Calculated properties

DFT (PBEsol) gives the (11-20) surface of Sc4C2SbTe [P-6m2] (5.2 Å film) a work function of 3.80 eV.

HSE06 hybrid DFT predicts that neutral V(P) (next to 4 Mn) in La2Mn3RhP4 (lanthanum manganese rhodium phosphide) [P-4m2] (30-site supercell) has an average DOS within approximately ±0.4 eV of the Fermi level of 0.356 states/eV per atom, a spin polarisation in the vicinity of the Fermi level of -11.15 %, a net μ_spin per cell of 36.4 μ_B and a highest spin magnetic moment among all atomic sites of 3.964 μ_B.

DFT (PBEsol) gives Co(Nb) in WC-type niobium nitride [P-6m2] (substitution level 1/18) a ΔE_sub of 3.50 eV.

r2SCAN meta-GGA gives Pb(Si) in TcSi (technetium silicide) [P2_13] (substitution level 1/16) an average DOS within approximately ±0.4 eV of the Fermi level of 0.672 states/eV per atom.

r2SCAN meta-GGA predicts that La2Y2Sn2O [I4/mmm] has an average DOS within approximately ±0.4 eV of the Fermi level of 0.778 states/eV per atom.

MS1 predicts that PuOCl [P4/nmm] has a highest spin magnetic moment among all atomic sites of 5.044 μ_B.

r2SCAN meta-GGA gives neutral V(Ir) (site 2 of 3) in Sr2Ir4InGe3 (strontium iridium indium germanide) [P-4m2] (30-atom supercell, elemental reference states) a formation enthalpy of 1.39 eV.

HSE06 hybrid DFT predicts that the (100) surface of Y2Se2Te [Immm] (slab thickness = 8.4 Å) has a mean nearest-neighbour (NN) spacing of 2.777 angstrom, a vertical distance between the film's topmost and bottommost nuclei of 6.568 angstrom and a smallest interatomic separation of 2.638 angstrom.

r2SCAN meta-GGA predicts that Si(As) in Ba2As (barium arsenide) [Pnma] (substitution level 1/8) has an average DOS within approximately ±0.4 eV of the Fermi level of 0.691 states/eV per atom.

r2SCAN meta-GGA predicts that As(Ti) in B11 TiAu (substitution level 1/16) has an average DOS within approximately ±0.4 eV of the Fermi level of 0.540 states/eV per atom.

DFT (PBEsol) gives Mn2IrCo2CuAl2 [P-4m2] an average DOS within approximately ±0.4 eV of the Fermi level of 0.576 states/eV per atom, a spin polarisation in the vicinity of the Fermi level of 22.64 % and a highest spin magnetic moment among all atomic sites of 3.019 μ_B.

PET-OMat-S (machine-learned potential) gives Hf2Zr2TiN5 (hafnium zirconium titanium nitride) [I4mm] a C44 of 107.1 GPa, a ν_VRH of 0.268, a polycrystalline P-wave velocity of 6.709 km s⁻¹, a shear sound speed (polycrystalline) of 3.777 km s⁻¹ and a Debye temperature from elastic wave velocities of 554.0 K.

PET-OMat-S (machine-learned potential) gives In2TeS4 [I4/m] an atomic volume of 28.2 Å3/atom.

BEEF-vdW predicts that the (110) surface of Ti3Ru [Fm-3m] (4.4 Å film) (remark: doubtful) has a work function of 4.22 eV.

DFT (PBEsol) gives a neutral S interstitial in Y2MnZrS6 [R3] (30-atom cell) a net μ_spin per cell of 15 μ_B and a highest spin magnetic moment among all atomic sites of 4.179 μ_B.

PET-MAD-S 1.6 (machine-learned potential) predicts that Y2RhPd [I4/mmm] has a C44 of 28.27 GPa, a ν_VRH of 0.333, a polycrystalline P-wave velocity of 4.162 km s⁻¹, a shear sound speed (polycrystalline) of 2.082 km s⁻¹ and a Debye temperature from elastic wave velocities of 253.3 K.